DFT results

At the HSE06 on r²SCAN geometries level, a Ga atom (bonded to 5 O; 2.34 Å from the defect) at an O vacancy holding two H (charge +2; as one H on metal and a hydroxyl; the missing O was bonded to 1 In and 3 Zn; nearest metals In at 2.0 Å, Zn at 2.1 Å, Zn at 2.3 Å, Zn at 2.8 Å and Zn at 3.1 Å) in amorphous In-Ga-Zn oxide (In:Ga:Zn = 3:1:1) (remark: such values missed their lab check; a learned potential made the glass) shows a quadrupole coupling C_Q of ⁷¹Ga of 13.7 MHz. According to HSE06, interstitial F in amorphous InGaZnO4 of low density (5.53 g/cm³) (at a site where it rests at charge -1 as a fluoride ion, with F bonded to Zn at 1.92 Å, Zn at 2.02 Å, In at 2.39 Å, Fermi level at the conduction band minimum, against ½F2) (remark: a learned potential made the glass; not checked against measurements; one site in one model) has a formation energy (charge -1) of -3.45 eV. At the rev-vdW-DF2 level, the elementary step O₂_ads → 2 O_ads at the Si-terminated Mo₅Si₃(110) surface (remark: this method missed its lab check; it probably has a faster way to split) shows an activation barrier from the adsorbed reactant of 0.05 eV and an energy of the transition state relative to the gas-phase reactant of -2.74 eV. At the HSE06-D3(BJ)//r²SCAN+rVV10 level, the reaction Si2H6(g) + Cl* → SiH3* + SiH3Cl(g) (exchange with a surface group; the two bonds swap partners) at a surface Si atom on chlorine-covered silicon (001) 2×1 surface (2.36 nm² cell) (remark: not checked against measurements; includes a rearrangement after desorption) shows an overall barrier (largest rise from any state to a later one, desorption included) of 2.33 eV.